DFT results

1. Se4 Ti1 Zr1, nanosheet, biaxially strained in plane by +1%: HSEsol electron affinity 5.31 eV